DFT results

Q: What does DFT-HSE06 give for Rb₂KAs₂ [C2/c]?
A: The calculated energy gap is 0.3 eV.

Q: What does GW (G0W0@r²SCAN) give for HgP₂ [R3m]?
A: The calculated energy gap is 1.1 eV.

Q: What does DFT-HSE06 give for Sr₂SnS₃ [Immm]?
A: The calculated energy gap is 2.1 eV.

Task: estimate the r²SCAN+U+rVV10 result for Mn₃VI₈ [R3̄m].
Answer: calculated energy gap 2.6 eV

Task: estimate the DFT-HSE06 result for AlTi₄Te₈ [F4̄3m].
Answer: calculated energy gap 0.6 eV

Task: estimate the DFT-HSE06 result for Na₂Mn₃Cl₈ [C2/m].
Answer: calculated energy gap 5.1 eV

Q: What does DFT-HSE06 give for Sr₂La₂MgMnO₈ [C2/m]?
A: The calculated energy gap is 2.5 eV.

Task: estimate the DFT-HSE06 result for DyAgZrS₄ [Imma] (remark: 4f levels left out).
Answer: calculated energy gap 1.4 eV

Task: estimate the DFT-HSE06 result for Cs₂La₂CeSe₆ [C2/m].
Answer: calculated energy gap 2.1 eV

Task: estimate the DFT-HSE06 result for C₁₁H₁₃ClN₂O₂ [P2₁].
Answer: calculated energy gap 4.2 eV

Task: estimate the DFT-r2SCAN result for PdV₃S₆ [P1̄].
Answer: calculated energy gap 0.0 eV

Task: estimate the DFT-r2SCAN result for Na₂CdTiO₄ [I4̄].
Answer: calculated energy gap 3.3 eV